Simulation summary

Q: What does transition-state theory on HSE06-D3(BJ)//r2SCAN+rVV10 give for the reaction Mo(CO)6 → MoC6O6(NH2)* (in which the surface's Si-N bond parts, with what it took from the surface in brackets) at a full inhibitor layer of hexafluoroacetylacetone (enol) (bound by Hhfac + NH2* → C5HO2F6* + NH3; 1.7 per nm²) on amorphous Si3N4 with 4.3 NH2 and 4.3 NH per nm² (1.16 nm² cell, gas at 10 Pa) (remark: not checked against measurements; its edge-sharing tetrahedra may be unusually reactive; one patch of a glass that a learned potential made; the product can fall back, so it assumes a further step that takes 1 s; the slab has a lower form; with estimated vibrations)?
A: The log10 of the net rate per site in s⁻¹ at 150 °C, for this reaction in the absence of competing ones is -16.3, the log10 of the net rate per site in s⁻¹ at 250 °C, for this reaction in the absence of competing ones is -13.4 and the log10 of the net rate per site in s⁻¹ at 350 °C, for this reaction in the absence of competing ones is -12.8.